With HISS, we obtain for intermetallic SrPt3In2 (P6/mmm, no. 191) a min. optical phonon freq. at Γ (imag. as negative) of -51.26 cm-1.